Simulation summary

RuMoWO9 [P4mm, tetragonal] by DFT-PBE (remark: doubtful) -> DOS within ~0.4 eV of E_F 0.307 states/eV per atom
CuPt-ordered GaInSb2 [R3m, rhombohedral], (0001) biaxial strain, ε_∥ = -2.4%, ε_⊥ = 0 by PET-MAD-S 1.6 (machine-learned potential) -> lowest zone-center optical phonon frequency (negative if imaginary) 36.88 1/cm
Li3PbGaTe4 [P-43m] by BLYP (remark: doubtful: the gap is so narrow that the bands may be inverted) -> directional harmonic mean hole mass ⟨1/m_h*⟩⁻¹ 0.573 m₀
CdSb [Pbca, orthorhombic], (001) plane strained biaxially by +1.5% by vdW-DF-C09 -> theoretical bandgap energy 0.00 eV [measured: unstrained CdSb (Pbca): band gap = 0.5 eV]
TiMo2HfO8 [P2/m, monoclinic] by DFT-r2SCAN -> distance from oxygen to the closest atom in its first coordination shell 1.973 Å, largest O–ligand distance in the first coordination shell 2.094 Å
Sn2WZrSe4S4 [C2/m, monoclinic], (100) plane strained biaxially by -0.75% by revPBE -> total energy per atom referenced to zero strain 0.660 meV/atom, ⟨σ_∥⟩ (tension positive) -0.477 GPa
CoZnTe2 [R3m], +3% uniaxial strain along [1-100] by MACE-MPA-0 (machine-learned potential) -> total energy per atom referenced to zero strain 3.256 meV/atom, longitudinal stress in uniaxial tension (+) or compression (−) 1.377 GPa
InScN2 [P4/mmm, tetragonal], uniaxial [110] strain of +1%, laterally clamped by PET-MAD-S 1.6 (machine-learned potential) (remark: without LO-TO splitting) -> highest phonon wavenumber at q = 0 (without LO–TO splitting) 517 1/cm